Computed values

2H-MoTe2 (space group P63/mmc) with N replacing 1.56% of the Te atoms (4.1×10²⁰ cm⁻³), bulk layered crystal, periodic array of neutral dopants, at the undoped r2SCAN+rVV10 lattice, no spin-orbit coupling; r2SCAN on r2SCAN+rVV10 geometries (remark: not checked against measurements; its carriers are neither clearly free nor bound); K electron valley energy relative to the conduction band bottom in the undoped host: 0.139 eV; doped-minus-undoped energy of the conduction valley at K relative to the conduction band edge: -0.085 eV; depth of the K hole valley below the top of the valence band in the undoped host: 0.071 eV
Ir monomer on Pt(100); RPBE (remark: the same calculation in r2SCAN+rVV10 missed its lab check on metal adatoms; functionals disagree on its spin); energy change on adsorbing an isolated atom on the surface (negative if bound): -5.250 eV
cubic aluminum in Fm-3m, #225, I interstitial defect (I_i), most stable site, I takes a site of Al and pushes that atom out, I next to 13 Al, host Al displaced off the lattice sites, I taken from HI with release of H2; r2SCAN (remark: not checked against measurements; the small cell strains the interstitial, raising its energy); solution energy E_sol excluding zero-point energy: 6.63 eV; solution energy E_sol including zero-point energy: 6.64 eV
ZnInGaO4 in R3m, La on In's site, ordered model, neutral, 1e20 defects/cm³; HSE06 (partly with r2SCAN force constants) + T-matrix and Boltzmann transport (remark: the same calculation in r2SCAN missed its lab check; the real, disordered material conducts heat much less well); lattice thermal conductivity along the c axis at room temperature: 16.0 W m-1 K-1
Hf2Si2O5N2 in non-crystalline form, one H2 molecule, at one cell's lowest site, centred 2.59 Å from the nearest atom of the undisturbed glass, closest contact H to Hf 2.58 Å, at rest; r2SCAN+rVV10 (remark: a learned potential made the glass); overall charge on the molecule by Bader partitioning: 0.00 e; molecular bond distance d_mol: 0.758 Å; maximum atomic displacement of the glass: 0.05 Å; strain energy of the glass network: 0.01 eV
amorphous indium-gallium oxide (1:2 In:Ga), In atom (with a share of the trapped electrons; neighbours O at 2.13, 2.16, 2.16 and 2.17 Å; nearest metal In at 3.06 Å; 2.77 Å from the defect) at interstitial H (charge -1; as a hydroxyl; nearest metals Ga at 2.4 Å, In at 2.8 Å, Ga at 2.9 Å, Ga at 3.1 Å and Ga at 3.4 Å); LAK on r2SCAN geometries (remark: such values missed their lab check, which had only other elements; a learned potential made the glass; metals trap two of the electrons, and in HSE06 such forms are almost never as stable as charge +1; the sign means little, as η is near 1); ¹¹⁵In nuclear quadrupole coupling constant (C_Q): 152 MHz; electric field gradient asymmetry parameter: 0.88
4H-silicon carbide in P6_3mc, #186, Mg–C defect pair (Mg_Si–C_i), 4H polytype, charge -1, spin 1/2, on the quasi-cubic site of Si, about Cs symmetry, nucleus: Si with 4 C at 1.78 to 1.87 Å, 1.78 Å from the atom with the most spin, mean of 2 alike; HSE06; Voronoi spin population of the atom: 0.052 electrons; PAW-sphere s spin population of the atom: 0.011 electrons; p-orbital spin population in the atom's PAW sphere: 0.031 electrons; N_d↑ − N_d↓ in the atom's PAW sphere: 0.005 electrons
low quartz (silicon dioxide), Ge–vacancy defect pair (Ge_Si–V_O), net spin 1 μB at charge +1 and 0 μB at charge 0, in a metastable form at charge +1; r2SCAN (remark: one charge is never the lowest (negative U)); offset ΔQ of the potential energy curve minima for charge states +1 and 0: 3.64 amu^½ Å; maximum atomic displacement between charge states +1 and 0: 0.41 Å
C in Fd-3m, Be on C's site next to interstitial H, charge -1, atom: Be with 1 H at 1.22 Å and 4 C at 1.59 to 1.87 Å, part of the defect; r2SCAN ΔSCF (remark: such values missed their lab check, which had only other elements; one k-point can split like atoms by about 0.3 eV); Be 1s core-level shift with respect to Be_C in the -2 charge state: 2.65 eV
GaN(0001) with three Cl for every four top Ga atoms, ligand transfer Cl* + Hacac → acac* + HCl, which hands acac to a top Ga atom (originally bonded to 3 N and 2 Cl), 1.05 nm² cell; RPBE//r2SCAN+rVV10 (remark: not checked against measurements; other bonds change too; the polar slab has an unscreened field); net reaction energy including product desorption, relative to the separated reactants: 1.49 eV; reaction energy from the separated reactants to the adsorbed products, before desorption: 2.60 eV
hexagonal titanium in P6_3/mmc, #194, Be substituting for Ti at the I2 intrinsic stacking fault on (0001); r2SCAN (remark: this method probably overstates the magnetism); magnetic moment of Be at the site nearest the fault plane: 0.00 μ_B
the reaction Ru(acac)2(CO)2* → Ru(CH3C(O)CHC(CH2)O)(acac)(CO)2* + H* on Ru(10-15) precovered with 5.9 O per nm², 1.69 nm² cell, acac: acetylacetonate; r2SCAN+rVV10//rev-vdW-DF2 (remark: the same calculation in rev-vdW-DF2 missed its lab check on clean surfaces' barriers; the layer rearranges into a higher form than its reference, and a lower one may exist; the search may have missed a lower arrangement of the layer; it binds differently on the clean surface); change in apparent activation energy relative to the clean surface, both measured from the gas phase: 2.46 eV
monoclinic HfO2 in P21/c, In on Hf's site next to N on O's site, charge +3, spin 1/2, on the O site with 3 Hf at a mean 2.08 Å, about C1 symmetry, nucleus: In with 6 O at 2.07 to 2.26 Å, part of the defect, 2.93 Å from the atom with the most spin; HSE06; e²Qq/h of ¹¹⁵In: 141 MHz; asymmetry parameter η: 0.39; Voronoi spin population of the atom: -0.001 electrons
diamond-cubic germanium in Fd-3m, #227, Bi–P defect pair (Bi_Ge–P_Ge), in its lowest form at each charge; HSE06; ΔE_f (q = 0) at a hydrostatic volume change ΔV/V_0 = -1.5%: 75 meV; ΔE_f (q = 0) at a hydrostatic volume change ΔV/V_0 = +1.5%: -76 meV; change in defect formation energy at -2% biaxial strain in the (001) plane, most favorable orientation, charge state 0: 109 meV; change in defect formation energy at +2% biaxial strain in the (001) plane, most favorable orientation, charge state 0: -150 meV; formation energy at -1% strain under [110] uniaxial stress relative to the unstrained crystal, charge state 0, energetically most favourable orientation: 4 meV; formation energy at +1% strain under [110] uniaxial stress relative to the unstrained crystal, charge state 0, energetically most favourable orientation: -60 meV
F loss from WF6* to give WF5* and F* on the Si-terminated (112) facet of tetragonal-phase WSi2 already carrying 7.2 H adatoms per nm², 1.24 nm² cell; RPBE//rev-vdW-DF2 (remark: the layer rearranges into a higher form than its reference, and a lower one may exist; only an estimate, as no saddle converged; the reactant is unbound in this method, so this means little); activation energy from the adsorbed reactant: 0.46 eV
Si(111)(2×2) + 5.2 F/nm², adsorbed on the bare adatom–rest-atom surface, removal of one surface atom as SiF4(g), 1.53 nm² cell; RPBE//r2SCAN+rVV10 (remark: not checked against measurements; a rebuilt layer, which a real surface needn't reach; an upper bound); energy cost of removal at the easiest site found, with any ligands abstracted from the surface: 1.92 eV
O vacancy decorated with 2 H atoms in the interfacial region of HfO2 on Si(001), 1.1 Å into the amorphous HfO2 from interface 1, the upper (001) face of Si against HfO2; HISS (remark: one site in one model; shallow levels aren't counted); q(E_F = E_VBM), Si: 2 e; equilibrium defect charge for the Fermi level at E_C of Si: 0.00 e
gas-phase reaction GeClI3 + HI → GeI4 + HCl; ωB97M-V//ωB97X-D3(BJ) (remark: this method missed its lab check on activation energies); ΔH‡ (298 K, singlet path, vs. separated reactants): 145.9 kJ/mol
β-Ga2O3(100) slab in vacuum (6 cation layers, bulk space group C2/m), indexed on a 12.2 × 3.0 × 5.8 Å cell, 2×1 cell, bare, doped with 1 Mg for Ga and 1 interstitial H per 35 Å² cell, dopants in the middle layers; r2SCAN+rVV10 (remark: not checked against measurements); solution energy (taking up rock-salt MgO and H2O and giving off β-Ga2O3): -0.094 eV per Mg; absolute value of the change in the vacuum potential jump on dopant incorporation: 0.17 eV
tetragonal AlGaSb2 in P-4m2, #115, Pd on the Al site (Pd_Al), an ordered alloy; DD-RSH-CAM (remark: this charge state isn't settled); d_min(Pd–Sb), q = +1: 2.56 Å; off-centre displacement of the Pd atom at charge +1: 0.18 Å
reaction Al(Me-amd)Cl* → Al(Me-amd)* + Cl* on Al/Cu-terminated η2-CuAl(001) (axes b < c < a), Me-amd: N,N'-dimethylacetamidinate; optB88-vdW//rev-vdW-DF2 (remark: the same calculation in rev-vdW-DF2 missed its lab check); activation energy from the adsorbed reactant: 1.30 eV
amorphous In-Ga-Zn-O (In:Ga:Zn = 1:2:1), O vacancy holding one H (charge 0; as H on metal; the missing O was bonded to 1 In, 1 Ga and 1 Zn; nearest metals Zn at 1.7 Å, Ga at 2.0 Å, In at 2.6 Å, Ga at 3.1 Å and Ga at 3.3 Å); LAK on r2SCAN geometries (remark: not checked against measurements; a learned potential made the glass; it may ionize in a larger cell; this form is never the stable one in HSE06); rms width of the whole ESR spectrum from In, Ga and H hyperfine coupling: 171.8 mT; root-mean-square width of the entire electron spin resonance spectrum arising from indium, gallium and hydrogen hyperfine interactions (neglecting the nucleus that broadens it most): 107.1 mT; spin participation ratio (as a fraction of a cell of about 170 atoms): 0.032
amorphous gallium-zinc oxide (1:2 Ga:Zn), O atom (bonded to 1 Ga and 2 Zn; 2.55 Å from the defect) at interstitial H (charge -1; as H on metal; nearest metals Zn at 1.7 Å, Zn at 1.8 Å, Zn at 1.9 Å, Zn at 2.6 Å and Zn at 3.3 Å); HSE06 on r2SCAN geometries (remark: such values missed their lab check; a learned potential made the glass; usually not the lowest form at this charge); ¹⁷O quadrupolar coupling constant C_Q: 4.76 MHz
aqueous oxidation of the Ge-H bond of Ge(SiH3)3-H (a SiGe cluster model) by peracetic acid with HF, 3 further explicit waters, etchant at 1 mol/L, its parts already together, one-step oxidation; ωB97M-V/C-PCM//B3LYP-D4 (remark: this method missed its lab check; B3LYP-D4 and ωB97M-V disagree, so the saddle may be misplaced; probably too high, as this functional overestimates saddles with a long O-O bond; ωB97M-V's barriers for Ge and SiGe are far above those from measured etch rates); maximum Gibbs energy rise from the reactants or any minimum to a later transition state at 25 °C: 137.4 kJ/mol; log10 of the Eyring rate constant per bond (s⁻¹) at 25 °C and 1 M preassociated etchant: -11.3